We ran hybrid DFT (HSE06) on a neutral Ga vacancy (site 2 of 3) in Ga3As2Sb [P-4m2] (24-atom cell) and found that its computed E$_{gap}$ (HOMO-LUMO) is 0.000 eV.
When Mn substituting for Li in LiBaBO3 [P21/c] (1 in 4) is calculated with DFT (r2SCAN), the computed E$_{gap}$ (HOMO-LUMO) is 1.610 eV.
We ran hybrid DFT (HSE06) on a neutral O vacancy defect ($\mathrm{Va_{O}}$) (site 5 of 5) in V$_{2}$O$_{5}$ [Cc] (28 atoms per supercell) and found that its computed E$_{gap}$ (HOMO-LUMO) is 1.826 eV, its total magnetization of the cell is 2 Bohr magnetons and its maximum local spin moment is 0.987 Bohr magnetons.
When neutral Pb on the Se site ($\mathrm{Pb_{Se}}$) (site 2 of 5) in Pb$_{2}$Sn$_{4}$Se$_{5}$Te [P3m1] (36 atoms per supercell) is calculated with hybrid DFT (HSE06) (remark: doubtful: the cells may differ in a second way, such as a distortion that only some of them made, so their differences needn't come from the stated change), the computed E$_{gap}$ (HOMO-LUMO) is 0.064 eV.
When KInS [Cmcm] is calculated with TM, the computed E$_{gap}$ (HOMO-LUMO) is 0.000 eV.
We ran hybrid DFT (HSE06) on a neutral N interstitial in InAl7N8 [Cm] (32-atom cell) and found that its computed E$_{gap}$ (HOMO-LUMO) is 2.004 eV, its total magnetization of the cell is 1 Bohr magnetons and its maximum local spin moment is 0.401 Bohr magnetons.
When a neutral O vacancy defect ($\mathrm{Vac_{O}}$) (next to 1 Fe) in Sr$_{4}$FeSbO$_{8}$ [Cmmm] (28 atoms per supercell) is calculated with HSE12 (remark: not the ground state), the computed E$_{gap}$ (HOMO-LUMO) is 1.388 eV, the total magnetization of the cell is 8 Bohr magnetons and the maximum local spin moment is 3.948 Bohr magnetons.
When Ge on the Ga site ($\mathrm{Ge_{Ga}}$) (site 4 of 4) in CdGa$_{4}$Bi$_{4}$S [Cm] (1 of 12 replaced) is calculated with hybrid DFT (HSE06), the computed E$_{gap}$ (HOMO-LUMO) is 0.000 eV.
We ran hybrid DFT (HSE06) on Hf on the La site ($\mathrm{Hf_{La}}$) in Ba$_{2}$LaTaO$_{6}$ [C2/m] (1 of 4 replaced) and found that its computed E$_{gap}$ (HOMO-LUMO) is 0.000 eV.
When Cl on the Se site ($\mathrm{Cl_{Se}}$) (next to 3 Pt) in SnPt$_{3}$S$_{4}$Se$_{4}$ [P$\bar{3}$m1] (x_Cl = 25%) is calculated with HSE06+D3(BJ), the computed E$_{gap}$ (HOMO-LUMO) is 0.000 eV.
When a neutral O vacancy (site 2 of 4) in NaNbO3 [Pmc21] (40-atom cell) is calculated with hybrid DFT (HSE06), the computed E$_{gap}$ (HOMO-LUMO) is 0.000 eV and the maximum local spin moment is 0.000 Bohr magnetons.
We ran rVV10 on In$_{4}$TeSe$_{2}$S [Pm] and found that its computed E$_{gap}$ (HOMO-LUMO) is 0.000 eV.